DFT results

gas-phase reaction Ti(MeCp)(NEtMe)3 → Ti(MeCp)(NEtMe)2 + NEtMe by ωB97M-V//PBE0-D3(BJ) (remark: not checked against measurements) → bond dissociation energy at 298 K (as an enthalpy) 260.9 kJ mol⁻¹, ΔG$_{r}$ at 298 K and 1 bar 194 kJ mol⁻¹, ΔG$_{r}$ at 500 K and 1 bar 149 kJ mol⁻¹, ΔG$_{r}$ at 700 K and 1 bar 105 kJ mol⁻¹
amorphous indium gallium zinc oxide with an atomic ratio of In:Ga:Zn = 2:2:1, Ga atom (bonded to 5 O at 1.89 to 2.00 Å), quenched structure 6, no defects by LAK on r2SCAN geometries (remark: such values missed their lab check; a learned potential made the glass) → ⁷¹Ga quadrupolar coupling constant C_Q 20.2 MHz
W(110) with 3.5×10¹⁴ cm⁻² Br adsorbed on the terrace, etch step *WBr3 + *Br → WBr4(g) (the W is an adatom, and takes Br from the terrace), surface area of 1.13 nm² per cell by rev-vdW-DF2//r2SCAN+rVV10 (remark: not checked against measurements; its electronic state is in doubt; the initial surface has a lower form) → energy change to the adsorbed product in its lowest-energy binding mode found 0.40 eV
4H-SiC, Sr$_{\mathrm{Si}}$, site 2a, first coordination shell 4 × C, average site–C distance 1.88 Å by r2SCAN with HSE06 band edges (remark: the host's gap may be too narrow) → E(2+/+) - E$_{VBM}$ 0.48 eV, E$_{CBM}$ - E(2+/+) 2.66 eV, E(+/0) - E$_{VBM}$ 1.00 eV, E$_{CBM}$ - E(+/0) 2.14 eV, E(0/-) - E$_{VBM}$ 1.44 eV, E$_{CBM}$ - E(0/-) 1.70 eV